HSE06 predicts that AgF₆GeNa in P321 has a calculated direct gap Eg^dir of 4.77 eV, a calculated Eg^SOC of 4.65 eV, a mass density of 3.93 g/cm³ and a ΔE vs. competing phases of -5 meV per atom.

r²SCAN+U gives FeO₄Rb₂ in Pnma an elastic shear modulus of 15 GPa and an elastic modulus of 38 GPa.

the study of adsorption in HSE06+D4 (starting from r²SCAN+rVV10's structures) predicts that the SbScSe₃(110) surface in Fdd2 (slab: large) has an adsorption energy E_ads of CO calculated using HSE06 with the D4 dispersion correction of -0.67 eV.

r²SCAN gives Mg₃O₅Zn₂ in R3̄m a mass density of 4.99 g/cm³, a ΔE vs. competing phases of 40 meV per atom and a cohesive energy per atom of 4.62 eV per atom.

r²SCAN gives Hf₂N₅Y₃ in C2/m an average volume per atom of 13 A^3/atom.

HSE06 gives AgCd₃GdHg₇Se₈Te₄ in P1 a calculated band gap of 0.7 eV.

HSE06 predicts that Cu₄S₄Ti in R3m has a calculated band gap of 1.6 eV.

r²SCAN, under hydrostatic pressure gives CuHf₃InIr₂Sb₂ in Imm2 a bulk modulus under hydrostatic pressure of 144 GPa.